Computed values

P6/mmm BaAg5(0001) on P6/mmm YCu5(0001) by r²SCAN+rVV10 → interface separation energy 2.57 J/m^2, smallest cross-interface atomic separation 2.60 Å, ΔΦ (BaAg5 relative to YCu5) -0.41 eV
Pmmn Cu3Al(001) on P-3m1 Ge2Sb2Te5(0001) by r²SCAN+rVV10 → smallest cross-interface atomic separation 2.60 Å, potential step due to the interface dipole 0.39 eV